{"compound": "substitutional N on an O site with added H near the amorphous Al2O3/amorphous InGa3Zn2O8 interface", "system": "2.5 Å from interface 1 on the amorphous InGa3Zn2O8 side", "method": "HSE06 hybrid DFT", "remark": "one site in one model; the passivant doesn't stay bonded at the defect; this method missed its lab check", "isotropic N-14 hyperfine coupling constant of the atom with the largest spin density, charge state +5 [MHz]": 17.7}
{"compound": "2H-MoS2", "space_group": "P63/mmc", "system": "Ti on Mo's site, net spin 0 μB at charge 0 and 1 μB at charge -1", "method": "HISS", "total mass-weighted distortion ΔQ (0/-1) [amu^½ Å]": 0.57, "largest single-atom relaxation between charge states 0 and -1 [Å]": 0.03}
{"compound": "bare Ge(100), with buckled dimers (p(2×2))", "system": "one impact of a neutral 15 eV Ar atom, incident along the normal, aimed at a point 0.1 Å from the highest Ge atom, on a line that passes 0.10 Å from Ge at the top and 1.87 Å from Ge 1.6 Å below the top, slab at 0 K", "method": "r2SCAN molecular dynamics", "remark": "the slab is thin for this impact; one trajectory, not a mean", "Ar projectile depth at deepest penetration (from the topmost host atom, positive downward) [Å]": -1.39}
{"compound": "clean (110) surface of InP", "system": "Hf atom (bonded to 3 N and 5 C) of intact adsorbed HfCp(NMe2)3, areal coverage of 0.68 per square nanometer", "method": "r2SCAN on r2SCAN+rVV10 geometries", "net Bader charge of the hafnium atom in the ground state [e]": 2.28, "final-state Bader charge of Hf, including the core-hole charge [e]": 2.23, "gain in QTAIM electron population of the adsorbate due to the core hole (exaggerates the charge transfer)": 0.17}
{"compound": "amorphous In-Ga oxide (In:Ga = 3:1)", "system": "O atom (bonded to 3 In and 1 Ga; to 2 In and 2 Ga without the defect; 3.52 Å from the defect) at an O vacancy holding one H (charge -1; as H on metal; the missing O was bonded to 2 In and 2 Ga; nearest metals Ga at 1.8 Å, In at 2.3 Å, In at 2.6 Å, Ga at 3.4 Å and Ga at 3.5 Å)", "method": "r2SCAN meta-GGA", "remark": "not checked against measurements; a learned potential made the glass; the structure isn't a minimum in HSE06; it may ionize in a larger cell; metals trap two of the electrons, and in HSE06 such forms are almost never as stable as charge +1; includes a lasting rearrangement of the glass; without the cell's charged background, about 0.2 eV higher per unit of positive charge; with the core hole its sign may differ", "ΔEB(O 1s, initial state) with respect to the pristine-film O average [eV]": -0.10, "initial-state ΔBE(O 1s) vs. the same atom without the defect [eV]": -0.35}
{"compound": "Rh(111) (clean surface)", "system": "ordered monolayer of the phosphonic acid C11H25O4P (R-PO(OH)2 → RPO3H* + ½ H2, R = 11-hydroxyundecyl), surface density 3.22 molecules per nm², 1 in each cell", "method": "optB88-vdW on rev-vdW-DF2 geometries", "remark": "not checked against measurements", "reaction energy per molecule relative to the uncoated surface and gas-phase molecules (negative = favorable) [eV]": -2.87}
{"compound": "zinc blende GaN with Sr on 25% of the cation sites and Ti on 25% of the cation sites", "system": "stress-free, one quasi-random Ga24Sr12Ti12N48 cell", "method": "GGA-PBEsol", "remark": "the same calculation in HSE06 missed its lab check", "computed energy band gap (counting any defect levels) [eV]": 0.76}
{"compound": "bilayer of MoSiGeN4 (N-Ge-N-Mo-N-Si-N from the bottom) on MoSi2N4 in AbBcBbA CaAbAaC stacking", "system": "stacking listed bottom to top, anions in uppercase, layers strained to a common in-plane lattice constant", "method": "rev-vdW-DF2", "remark": "not checked against measurements", "E − E(AbBcBbA BcCaCcB) [meV per unit cell]": 4.66, "interlayer gap Δz between the interfacial atomic planes [Å]": 2.961, "electrostatic potential difference (vacuum above minus vacuum below) [mV]": 484.7, "interlayer C-mode frequency (rigid-layer approximation) [cm⁻¹]": 15.9, "rigid-layer LBM frequency [cm⁻¹]": 30.6}
{"compound": "solid Cr(C12H18)(CO)3 (C12H18 has SMILES Cc1c(C)c(C)c(C)c(C)c1C)", "system": "orthorhombic molecular crystal in Pbca with 8 formula units in the unit cell", "method": "PBE0-D4//rev-vdW-DF2", "remark": "the same calculation in rev-vdW-DF2 missed its lab check on differences between like compounds; melting and decomposition are ignored; this method overstates metal-organics' vapor pressures, on average over tenfold", "decadic logarithm of the saturation pressure p_sat in Pa at 25 °C": -1.9, "decadic logarithm of the saturation pressure p_sat in Pa at 125 °C": 2.6, "decadic logarithm of the saturation pressure p_sat in Pa at 175 °C": 4.1, "decadic logarithm of the saturation pressure p_sat in Pa at 225 °C": 5.3, "sublimation temperature at 1 Torr vapor pressure [K]": 383}
{"compound": "Al- and P-codoped o-Hf0.5Zr0.5O2 (Pca2₁), Al at 6.25% and P at 6.25% of the cation sublattice", "system": "zero external stress, one Hf14Zr14Al2P2O64 SQS supercell, one domain, index 1 for the long axis and 3 for the polar axis, pointing along P relative to fluorite", "method": "DFT-LDA", "remark": "not checked against measurements; uncertain, as one strain is very soft; functionals disagree widely", "d33 [pm/V]": -1.1}
{"compound": "gaseous As(NMe2)", "system": "name: (dimethylamido)arsenic", "method": "binary-encounter-Bethe (BEB) theory on G0W0 levels//ωB97X-D3(BJ)", "remark": "not checked against measurements; a ground state's spin is unsure", "peak position of the electron-impact ionization cross section [eV]": 66}
{"compound": "α-cristobalite SiO2(101) with 4.9 single silanols per nm²", "system": "band of the scissor of SiH2 bonded to Cl and O (one mode per cell) at the reacting site after the step O-SiMe3* + SiH2Cl2 → O-SiH2Cl* + SiMe3Cl (earlier: SiMe3(NMe2) binds at O-H and loses NMe2 as HNMe2), 1.6 nm² cell", "method": "GGA-PBEsol", "remark": "such values missed their lab check in r2SCAN+rVV10; the product may have lower forms", "ω_harm [cm⁻¹]": 928}
{"compound": "amorphous oxide with a metal composition of In:Ga:Zn = 5:1:3", "system": "O atom (of a hydroxyl; neighbours In at 2.11 Å (which has 6 O), Zn at 2.13 Å (5 O); H at 1.008 Å; 1.01 Å from the defect) at interstitial H (charge +1; as a hydroxyl; nearest metals In at 2.5 Å, In at 2.6 Å, Zn at 2.6 Å, In at 2.7 Å and Zn at 2.7 Å)", "method": "LAK on r2SCAN geometries", "remark": "such values missed their lab check; a learned potential made the glass", "¹⁷O QCC (C_Q) [MHz]": -4.59, "electric-field-gradient (EFG) asymmetry η": 0.50}
{"compound": "adsorbate-free Al (111) facet", "system": "surface Al atom (bonded to 9 Al, and to Si of the adsorbate; 0.1 Å above the adsorbate-free surface's top heavy atom) beside the adsorbed product of the step SiCl4 → SiCl3* + Cl*, areal coverage of 0.91 per square nanometer", "method": "RPBE ΔSCF on r2SCAN+rVV10 geometries", "remark": "its lab check passed, but had no case like this; the product may have lower forms", "Al 2p3/2 binding energy (referenced to the Fermi level, calibrated to one measured line) [eV]": 72.59, "EB(Al 2p3/2) − EB(substrate Al 2p3/2) [eV]": -0.05}
{"compound": "gas-phase dissociative ionization e⁻ + ZrCl3(dmae) → ZrCl2(dmae) + Cl⁺ + 2 e⁻", "system": "dmae: 2-dimethylaminoethoxo", "method": "PBE0-D3(BJ)//ωB97X-D3(BJ)", "remark": "not checked against measurements", "thermodynamic threshold (T = 0 K) [eV]": 17.87}
{"compound": "bare Cu(110)", "system": "O atom (in OH; bonded to H, and to 2 Cu of the surface) of the adsorbed product of the step H2O → OH* + H* (H2O dissociates at a bond to H), coverage 0.93 per nm²", "method": "RPBE ΔSCF on r2SCAN+rVV10 geometries", "remark": "the product may have lower forms", "O 1s binding energy (referenced to the Fermi level, calibrated to one measured line) [eV]": 530.51}
{"compound": "bare Mo(110)", "system": "C atom (in C8H20N2Si; bonded to 3 H and C; 3.1 Å above the adsorbate-free surface's top heavy atom; one of 2 alike) of reacted SiH2(NEt2)2 (split into C8H21N2Si (on Mo) and H (on Mo)), coverage 0.65 per nm²", "method": "r2SCAN+rVV10", "remark": "other products may be lower", "minimum bond distance r_min(C–H) [Å]": 1.09, "longest C-H bond distance [Å]": 1.11, "d(C–C) [Å]": 1.52}
{"compound": "an extra Ni atom in organosilicate glass (SiCOH) with one methyl group to three Si", "system": "charge 0, mean over cells' lowest sites", "method": "r2SCAN meta-GGA", "remark": "this method missed its lab check; the glass is a bond-switching model", "d_min(Ni–X), X = any neighbouring atom [Å]": 1.79}
{"compound": "perovskite-type SrHfO3 in which sodium replaces 1 of the strontium atoms and fluorine replaces 1 of the oxygen atoms in 8 formula units", "system": "most favorable arrangement found, cell and ions relaxed, space group Pm, pseudo-cubic axes with a ≤ b ≤ c, monodomain fixed-strain response at 0 K", "method": "r2SCAN+rVV10 with PBEsol's Born charges and ε∞", "remark": "this method missed its lab check; its force constants are noisier than usual", "smallest principal value of the zero-frequency dielectric tensor": 23.7, "intermediate principal value of the static permittivity tensor": 27.3, "ε_static (largest eigenvalue)": 28.0}
{"compound": "(-111)-oriented monoclinic HfO2 after surface hydroxylation (2.3 × 10¹⁴ terminal and 2.3 × 10¹⁴ bridging OH groups/cm²)", "system": "surface Hf atom (bonded to 6 O, and to O of the adsorbate; 1.5 Å below the adsorbate-free surface's top heavy atom) beside the adsorbed product of the step O-ZnEt* + H2O → O-Zn(OH)* + C2H6 (earlier: ZnEt2 binds at O-H and loses Et as C2H6), areal coverage of 0.76 per square nanometer", "method": "PBEsol ΔSCF on r2SCAN+rVV10 geometries", "remark": "its lab check passed, but had no case like this; the product may have lower forms; less sure for a transition metal in a compound", "EB(Hf 4f7/2) − EB(substrate Hf 4f7/2) [eV]": 0.13}
{"compound": "NiSi", "space_group": "Pnma", "system": "P migration by the interstitial mechanism, at rest P takes a site of Si and pushes that atom out, at the highest saddle for diffusion in three dimensions, P next to 4 Si and 5 Ni, host Si displaced off the lattice sites", "method": "r2SCAN meta-GGA", "energy ħω of the lower of the two P modes transverse to the diffusion path (frozen lattice) [meV]": 44, "vibrational quantum of P for the higher of two modes orthogonal to the reaction coordinate (rigid host) [meV]": 49}
{"compound": "solid Y(C13H28N3)3 (C13H28N3 has SMILES CC(C)N=C([N-]C(C)C)N(C(C)C)C(C)C)", "system": "molecular crystal, P21/c symmetry, primitive-cell Z = 4, hypothetical structure with the Ce analogue as template", "method": "r2SCAN+rVV10//rev-vdW-DF2", "remark": "the same calculation in rev-vdW-DF2 missed its lab check on differences between like compounds", "E_sub (no ZPE or thermal corrections) [kJ mol⁻¹]": 188.3, "molar enthalpy of sublimation at T = 298 K, taken as the electronic sublimation energy minus 2RT [kJ mol⁻¹]": 183.4}
{"compound": "CuZn", "space_group": "Pm-3m", "system": "cleavage on the (110) plane, cut between atomic planes 2.06 Å apart, with Cu and Zn outermost on both sides", "method": "r2SCAN+rVV10 on r2SCAN geometries", "remark": "not checked against measurements", "work of cleavage into two relaxed (1×1) surfaces [J/m^2]": 3.21, "unrelaxed work of separation (both surfaces combined) [J/m^2]": 3.25, "peak cohesive stress in unrelaxed cleavage, approximated by the stress at r2SCAN's peak-stress opening [GPa]": 20.9}
{"compound": "gas-phase dissociative ionization e⁻ + AlMe2(dmae) → AlMe2 + dmae⁺ (rearranged) + 2 e⁻", "system": "dmae: 2-dimethylaminoethoxo", "method": "CCSD(T)//ωB97X-D3(BJ)", "remark": "not checked against measurements", "thermodynamic threshold (T = 0 K) [eV]": 10.64}
{"compound": "amorphous In-Ga oxide (In:Ga = 2:1)", "system": "O atom (bonded to 3 In; 2.22 Å from the defect) at interstitial H (charge +1; as a hydroxyl; nearest metals In at 2.5 Å, In at 2.6 Å, In at 2.8 Å, Ga at 2.9 Å and In at 3.0 Å)", "method": "LAK on r2SCAN geometries", "remark": "such values missed their lab check; a learned potential made the glass; includes a lasting rearrangement of the glass", "¹⁷O QCC (C_Q) [MHz]": 4.01}
{"compound": "the reaction Al(CH3CH(CH2)CH3)* → Al* + CH3CH(CH2)CH3* on Al-terminated NiAl(100)", "method": "harmonic transition-state theory on RPBE//rev-vdW-DF2", "remark": "the barrier may be too low, as DFT didn't follow the whole path", "lg(k_fwd/s⁻¹) at 200 °C": 1.0, "lg(k_fwd/s⁻¹) at 300 °C": 3.0, "lg(k_fwd/s⁻¹) at 400 °C": 4.4, "log10 of the reverse rate coefficient in s⁻¹ per surface site at 300 °C, for unit coverages of the reacting species": 3.4}
{"compound": "Mg_6 cluster on monolayer MoSe2", "system": "most favorable adsorption geometry found, cluster unreacted with the surface", "method": "HSE06+D3(BJ)//r2SCAN+rVV10", "remark": "the same calculation in r2SCAN+rVV10 missed its lab check; a larger cell may hold a lower, longer shape; rests on an intact structure that is metastable against reacting with the surface", "energy gain per atom on clustering of isolated adatoms (positive if clustering is favorable) [eV]": 0.48, "per-atom atomization energy of the supported cluster, to free atoms and the bare surface [eV]": 0.98, "binding energy relative to separate adsorbed clusters of 4 and 2 atoms (positive if bound) [eV]": 0.88}
{"compound": "the reaction Hf(NH3)Cl3* → HfCl3* + NH3* on Hf/N-terminated HfN(100)", "method": "rev-vdW-DF2", "dTS(Hf-N), breaking bond [Å]": 3.21, "abs(ν_imag) at the TS, rigid slab [cm⁻¹]": 52, "total net Bader charge of the adsorbed species in the TS geometry [e]": -0.58, "ZPE(TS) − ZPE(reactant state) [eV]": 0.00}
{"compound": "amorphous oxide with a metal composition of In:Ga:Zn = 3:1:1", "system": "O atom (bonded to 4 In; 3.30 Å from the defect) at an O vacancy holding one H (charge -1; as H on metal; the missing O was bonded to 2 In and 1 Ga; nearest metals In at 2.0 Å, Ga at 2.2 Å, In at 2.3 Å, In at 3.4 Å and Ga at 3.6 Å)", "method": "r2SCAN meta-GGA", "remark": "not checked against measurements; a learned potential made the glass; metals trap two of the electrons, and in HSE06 such forms are almost never as stable as charge +1; without the cell's charged background, about 0.2 eV higher per unit of positive charge; with the core hole its sign may differ", "ΔEB(O 1s, initial state) with respect to the pristine-film O average [eV]": 0.75, "initial-state ΔBE(O 1s) vs. the same atom without the defect [eV]": 0.04}
{"compound": "a-In-Zn-O (cation ratio In:Zn = 5:1)", "system": "O atom (bonded to 3 In and 1 Zn; 2.79 Å from the defect) at an O vacancy holding two H (charge +2; as one H on metal and a hydroxyl; the missing O was bonded to 3 In; nearest metals In at 2.0 Å, In at 2.3 Å, In at 2.7 Å, Zn at 2.8 Å and In at 3.5 Å)", "method": "r2SCAN meta-GGA", "remark": "not checked against measurements; a learned potential made the glass; without the cell's charged background, about 0.2 eV higher per unit of positive charge; with the core hole its sign may differ", "ΔEB(O 1s, initial state) with respect to the pristine-film O average [eV]": 0.13, "initial-state ΔBE(O 1s) vs. the same atom without the defect [eV]": 0.34}
{"compound": "Σ3 (111)[1-10] symmetric tilt grain boundary in CsCl-type RuAl with interstitial F", "system": "0.62 nm² per solute atom", "method": "GGA-PBEsol", "remark": "not checked against measurements; the fracture surfaces are metastable", "Rice-Wang change in work of separation per solute atom, solute left in its as-cleaved position (negative if embrittling) [eV]": -2.67}
{"compound": "a-In-Ga-O (cation ratio In:Ga = 1:1)", "system": "In atom (neighbours O at 2.10, 2.12, 2.13, 2.13 and 2.20 Å; nearest metal Ga at 2.95 Å; 2.36 Å from the defect) at an O vacancy (charge +2; the missing O was bonded to 1 In and 2 Ga; nearest metals Ga at 1.9 Å, Ga at 2.1 Å, In at 2.4 Å, In at 3.4 Å and In at 3.6 Å)", "method": "LAK ΔSCF on r2SCAN geometries", "remark": "not checked against measurements; a learned potential made the glass; without the cell's charged background, about 0.2 eV higher per unit of positive charge", "XPS chemical shift ΔEb of the In 3d level relative to its mean in the defect-free film [eV]": 0.62}